Computed values

Formula; Method; Valence band step from the second layer to the first layer [eV]; Calculated E_g(first layer) [eV]; Calculated E_g(second layer) [eV]
Mg0.6875Cd0.3125S–Ga0.5625Al0.4375As heterointerface, (110) orientation, at the in-plane lattice constant of Ge; HSE06 + spin-orbit coupling; -1.98; 3.52; 1.92